With r2SCAN, we obtain for an yttrium-for-hafnium substitution adjacent to a tantalum-for-hafnium substitution (Y$_{\mathrm{Hf}}$–Ta$_{\mathrm{Hf}}$) in monoclinic hafnium dioxide [P2$_{1}$/c, no. 14] (q = 0) (remark: such values missed their lab check) an O 1s binding energy shift relative to defect-free bulk in the initial-state approximation (single atom 4.2 Å from the defect centre) of -0.17 eV. Calculations on an yttrium-for-hafnium substitution adjacent to a tungsten-for-hafnium substitution (Y$_{\mathrm{Hf}}$–W$_{\mathrm{Hf}}$) in HfZrO$_{4}$ (HZO) [Pc, no. 7] (polar o-phase, (001) planes stacked Hf/Zr/Hf/Zr, q = +1) with r2SCAN (remark: such values missed their lab check) yield an O 1s BE shift vs. defect-free bulk in the initial-state approximation (single atom 3.9 Å from the defect centre, higher-valued of 2 environments at this distance) of 0.42 eV and an O 1s binding energy shift relative to defect-free bulk in the initial-state approximation (single atom 4.0 Å from the defect centre) of -0.06 eV.